{"compound": "CaAl2Si2", "space_group": "P-3m1", "system": "(11-20) surface, 6.2 Å film", "method": "PBEsol", "surface formation energy [J/m^2]": 1.06}
{"compound": "1T-nickel ditelluride", "system": "(10-10) surface, 10.0 Å thick film", "method": "LDA", "remark": "doubtful: it includes the strain energy of another functional's geometry", "surface formation energy [J/m^2]": 0.72}
{"compound": "In2AlSb2As", "space_group": "P3m1, No. 156", "system": "(11-20) surface, 4.4 Å thick film", "method": "PBEsol", "surface formation energy [J/m^2]": 0.43}
{"compound": "half-Heusler LuNiSb", "system": "(110) surface, 6.6 Å thick film", "method": "PBE", "remark": "doubtful: it includes the strain energy of another functional's geometry", "surface formation energy [J/m^2]": 1.30}
{"compound": "TiGeSb", "space_group": "P4/nmm, No. 129", "system": "(100) surface, 7.4 Å thick film", "method": "PBE", "remark": "doubtful: it includes the strain energy of another functional's geometry", "surface formation energy [J/m^2]": 1.18}
{"compound": "In3Al2GaN6", "space_group": "Cm", "system": "(010) surface, 5.0 Å film", "method": "PBE+D3", "remark": "doubtful: it includes the strain energy of another functional's geometry", "surface formation energy [J/m^2]": 1.80}
{"compound": "w-indium(III) nitride", "system": "(10-10) surface, 15.5 Å thick film", "method": "PBEsol", "remark": "doubtful: it includes the strain energy of another functional's geometry", "surface formation energy [J/m^2]": 1.30}
{"compound": "Pt-Pb compound PtPb4", "space_group": "P4/nbm, No. 125", "system": "(101) surface, 8.9 Å thick film", "method": "PBEsol", "surface formation energy [J/m^2]": 0.55}
{"compound": "SrCu2Sb2 (strontium copper antimonide)", "space_group": "P4/nmm, No. 129", "system": "(110) surface, 4.5 Å thick film", "method": "r²SCAN+SOC", "remark": "doubtful: it includes the strain energy of another functional's geometry", "surface formation energy [J/m^2]": 0.58}
{"compound": "stishovite (SiO2)", "space_group": "P42/mnm", "system": "(100) surface, 4.2 Å film", "method": "PBE", "surface formation energy [J/m^2]": 0.93, "expt.": "SiO2 (phase not stated): mean surface energy 0.307 J/m² (silica)"}
{"compound": "ScTaO4 (scandium orthotantalate)", "space_group": "Cmmm, No. 65", "system": "(100) surface, 10.1 Å thick film", "method": "MACE-MPA-0 (machine-learned potential)", "surface formation energy [J/m^2]": 1.79}
{"compound": "MgCd3Se2Te2", "space_group": "P3m1", "system": "(11-20) surface, 9.0 Å film", "method": "PBEsol", "remark": "doubtful: it includes the strain energy of another functional's geometry", "surface formation energy [J/m^2]": 0.33}
{"compound": "zinc-blende gallium(III) nitride", "space_group": "F-43m, No. 216", "system": "(110) surface, 11.3 Å thick film", "method": "WC", "remark": "doubtful: it includes the strain energy of another functional's geometry", "surface formation energy [J/m^2]": 2.01}
{"compound": "SbGa2P2As", "space_group": "Imm2, No. 44", "system": "(100) surface, 5.9 Å thick film", "method": "PET-OMAD-S (machine-learned potential)", "surface formation energy [J/m^2]": 0.78}
{"compound": "In2NP", "space_group": "P3m1, No. 156", "system": "(11-20) surface, 9.5 Å thick film", "method": "PBE", "surface formation energy [J/m^2]": 0.41}
{"compound": "ordered Hg0.2Zn0.8S", "space_group": "R3m, No. 160", "system": "(11-20) surface, 7.7 Å thick film", "method": "PBEsol+D3(BJ)", "remark": "doubtful: it includes the strain energy of another functional's geometry", "surface formation energy [J/m^2]": 0.74}
{"compound": "Ni3Te2 (nickel telluride)", "space_group": "P21/m, No. 11", "system": "(001) surface, 15.2 Å thick film", "method": "MACE-MPA-0 (machine-learned potential)", "surface formation energy [J/m^2]": 0.62}
{"compound": "HfTiN (hafnium titanium nitride)", "space_group": "Pmn21, No. 31", "system": "(010) surface, 10.4 Å thick film", "method": "PET-OMAD-S (machine-learned potential)", "surface formation energy [J/m^2]": 2.38}
{"compound": "BaSrNF", "space_group": "R3m, No. 160", "system": "(11-20) surface, 3.8 Å thick film", "method": "PBEsol", "surface formation energy [J/m^2]": 0.52}
{"compound": "Cd3Zn2S3Se2", "space_group": "R3m, No. 160", "system": "(11-20) surface, 8.1 Å thick film", "method": "PBE+U", "remark": "doubtful: it includes the strain energy of another functional's geometry", "surface formation energy [J/m^2]": 0.27}
{"compound": "KNi2Se2 (potassium nickel selenide)", "space_group": "I4/mmm, No. 139", "system": "(101) surface, 11.1 Å thick film", "method": "LDA", "remark": "doubtful: it includes the strain energy of another functional's geometry", "surface formation energy [J/m^2]": 0.56}
{"compound": "KAgBr2 (potassium silver bromide)", "space_group": "P-3m1, No. 164", "system": "(10-10) surface, 7.3 Å thick film", "method": "SevenNet-l3i5 (machine-learned potential)", "surface formation energy [J/m^2]": 0.08}
{"compound": "B4 magnesium sulphide", "system": "(10-10) surface, 7.0 Å thick film", "method": "LAK", "surface formation energy [J/m^2]": 0.65}
{"compound": "Pt2GeSi", "space_group": "Pmc21", "system": "(110) surface, 9.3 Å film", "method": "PET-MAD-S 1.6 (machine-learned potential)", "surface formation energy [J/m^2]": 1.08}